Within HSE06 hybrid DFT, Cd2Hg2Se3S in Pm (on the lattice of Mg2Hg2Se3S) is found to have a mean distance to the nearest neighbour of 2.567 Å and a mean distance from the Cd site to its 4 nearest neighbours of 2.599 Å.
Within HSE06+D3(BJ), C₃H₁₂AlN in R3m, #160 (remark: doubtful) is found to have a hole mass (harmonic mean over directions) of 3.535 m_e.
HfZr₂VN₄ in C2, #5 (AFM, alternating (110) planes) was studied in HSE06 hybrid DFT, where its net moment equals 0.0 μB/atom.
Within DFT (PBEsol), Pb₂ZnWO₆ in Fm3̄m, #225 (remark: doubtful) is found to have a hole mass (harmonic mean over directions) of 0.734 m_e.
GaVO4 in Cmcm (+1.5% uniaxial strain along [100], other dimensions held) was studied in DD-RSH-CAM, where its calculated band gap equals 6.3 eV.
Within HSE06 hybrid DFT, UFe₄Si₄ in I4/m, #87 (biaxially strained by +3.6% in the (001) plane) (remark: not the ground state) is found to have a net moment of 0.5 μB/atom.
C7H8N4S in P21 (at 1 GPa) was studied in HSE06+D3, where its calculated smallest direct gap equals 3.826 eV and its hole mass (harmonic mean over directions) equals 3.187 m_e.
Hg3PbS2Se2 in Cmm2 was studied in DFT (PBEsol) (remark: doubtful: two programs disagree under PBEsol), where its extinction coefficient at 589 nm equals 1.284.
LiYbAg₂Sb₂ in P3̄m1, #164 (biaxially strained by +1.5% in the (0001) plane) was studied in r2SCAN meta-GGA (remark: doubtful), where its energy relative to the unstrained cell equals 3.375 meV/atom.
Within MACE-MPA-0 (machine-learned potential), InGa₅P₂As₄ in P3m1, #156 is found to have a volume of 24 Å³/atom.
Mg4PdCu3 in P4/mmm was studied in DFT (PBEsol), where its volume equals 15 Å³/atom.
Within r2SCAN meta-GGA, InNi4 in Immm (spins alternating (010) planes) is found to have a calculated band gap of 0.0 eV.
Within MACE-MPA-0 (machine-learned potential), Mo₃Pt₃Co₂ in Pmm2, #25 (+1.5% shear deformation between [001] and [100]) is found to have an energy relative to the unstrained cell of 1.000 meV/atom and a shear stress of 1.479 GPa.
MgCo₄Ga₃ in P4/mmm, #123 was studied in TM, where its density of states within about 0.2 eV of the Fermi level equals 0.309 states/eV per atom.
Within rev-vdW-DF2, In₃Ga₅Se₅S₃ in P3m1, #156 (external pressure of 2 GPa) is found to have a mean electron mass of 0.10 m_e.
Within DFT-LDA, MnFeRhGe in F4̄3m, #216 (biaxially strained by -2.4% in the (111) plane) is found to have an orbital moment of the most magnetic element of 0.037 μB.